Computed values

[harmonic transition-state theory on RPBE//rev-vdW-DF2] MoOCl4* → MoCl4* + O* on Mo(110) precovered with 5.3 NH/nm², 1.12 nm² surface supercell (remark: the layer rearranges into a higher form than its reference, and a lower one may exist; a pose with a barely broken bond is lower; an adsorbed state may be short-lived; it may split as it lands; may be too fast, as any rise to the separated fragments isn't counted): lg(k_fwd/s⁻¹) at 200 °C = 11.0, lg(k_fwd/s⁻¹) at 300 °C = 11.3, lg(k_fwd/s⁻¹) at 400 °C = 11.4
[harmonic transition-state theory on optB88-vdW//rev-vdW-DF2] reaction Ru(EtCp)(dmpd)* + H* → Ru(EtCp)* + Hdmpd* on Ru(10-11), Hdmpd: 2,4-dimethyl-1,3-pentadiene, dmpd: 2,4-dimethylpentadienyl (remark: the same calculation in rev-vdW-DF2 missed its lab check on barriers; the path may rise further; only an estimate, as no saddle converged): log10 of the site-normalized forward rate constant in s⁻¹ at unit coverages, 200 °C = 3.5, log10 of the site-normalized forward rate constant in s⁻¹ at unit coverages, 300 °C = 5.1, log10 of the site-normalized forward rate constant in s⁻¹ at unit coverages, 400 °C = 6.2, log10(k_rev/s⁻¹) at 300 °C, per site at unit coverages = -19.8